Calculated properties

crystal  space group  functional  formation energy [eV per atom]
Cs2PbMnF6  Fm-3m  r²SCAN+U  -2.88